First-principles data

With r²SCAN+rVV10, we obtain for a vacuum-separated HfO2 (010) slab containing 6 cation layers and constructed from the monoclinic structure (space group P21/c) (-1.5% in-plane biaxial strain, unpassivated) (remark: not checked against measurements) an average bond length of 2-fold coordinated surface O of 1.97 Å, a mean net Bader charge of surface O coordinated to 2 metal atoms of -1.23 e, an average bond length of 4-fold coordinated surface O of 2.20 Å and a mean net Bader charge of surface O coordinated to 4 metal atoms of -1.36 e.

Calculations on a freestanding (011)-oriented Hf0.5Zr0.5O2 thin film 6 cation layers thick, cut from the ferroelectric orthorhombic Pca2_1 phase (polar axis: c, ordering: alternate Hf/Zr planes, supercell: 1×2, O²⁻ transferred from negative to positive face: 1 per 75 Å²) with r²SCAN+rVV10 (remark: not checked against measurements) yield a mean d(M–O_2c) at the P⁻ surface of 2.03 Å, a mean Bader charge qB of oxygen with 2 cation neighbours at the negatively polarised face of -1.30 e, a mean d(M–O_3c) at the P⁻ surface of 2.13 Å and a mean Bader charge qB of oxygen with 3 cation neighbours at the negatively polarised face of -1.32 e.

Calculations on a vacuum-separated ZrO2 (-101) slab containing 8 cation layers and constructed from the monoclinic structure (space group P21/c) (2×1 surface cell, no adsorbates) with r²SCAN+rVV10 (remark: not checked against measurements) yield an average bond length of 2-fold coordinated surface O of 2.00 Å, a mean net Bader charge of surface O coordinated to 2 metal atoms of -1.29 e, an average bond length of 3-fold coordinated surface O of 2.11 Å and a mean net Bader charge of surface O coordinated to 3 metal atoms of -1.31 e.